Calculations on Ac2 Cl2 Se1 Te1 [P-3m1] with PBEsol yield a lowest Γ-point phonon frequency excluding acoustic modes (imaginary reported as negative) of 49.72 cm^-1. Calculations on Y3Ni3Sn [Cmcm] with PBEsol yield a lowest Γ-point phonon frequency excluding acoustic modes (imaginary reported as negative) of 49.57 cm^-1. Calculations on La1 O4 Y2 [Cmcm] with SevenNet-0 (machine-learned potential) yield a lowest Γ-point phonon frequency excluding acoustic modes (imaginary reported as negative) of -72.86 cm^-1. Calculations on Ag1 Cu3 Pt2 [P4/mmm] with PBEsol yield a lowest Γ-point phonon frequency excluding acoustic modes (imaginary reported as negative) of 67.49 cm^-1. Calculations on O6 Pb1 Sb2 [Pmma] with MACE-MPA-0 (machine-learned potential) yield a lowest Γ-point phonon frequency excluding acoustic modes (imaginary reported as negative) of -61.23 cm^-1. Calculations on Cd1 Ga1 Sc1 [P-6m2] with PBEsol yield a lowest Γ-point phonon frequency excluding acoustic modes (imaginary reported as negative) of 61.37 cm^-1, a power reflection coefficient at 589 nm of 48.18 %, a n at 589 nm of 3.215, a k (589 nm) of 2.655, a n at 193 nm of 0.709 and a k (193 nm) of 2.087. With PBEsol, we obtain for Cu3 Hg4 Pt1 [Pmmm] a lowest Γ-point phonon frequency excluding acoustic modes (imaginary reported as negative) of 12.34 cm^-1. Calculations on Si [C2/m] with GFN1-xTB (tight binding) yield a lowest Γ-point phonon frequency excluding acoustic modes (imaginary reported as negative) of 88.56 cm^-1. Calculations on Mn3 Os1 Si4 Y2 [P-4m2] with r²SCAN yield a lowest Γ-point phonon frequency excluding acoustic modes (imaginary reported as negative) of 106.2 cm^-1. Calculations on Co2 Fe1 Zn1 [Fm-3m] with HSE06 yield a lowest Γ-point phonon frequency excluding acoustic modes (imaginary reported as negative) of 172.2 cm^-1. Calculations on Co1 Mn1 Ni4 [Pmmm] with MACE-MPA-0 (machine-learned potential) yield a lowest Γ-point phonon frequency excluding acoustic modes (imaginary reported as negative) of 99.19 cm^-1. With SevenNet-l3i5 (machine-learned potential), we obtain for YWP3 [Cmcm] (remark: doubtful: it relaxed to a cell whose proportions differ from the given one's by over 8%) a lowest Γ-point phonon frequency excluding acoustic modes (imaginary reported as negative) of 56.62 cm^-1.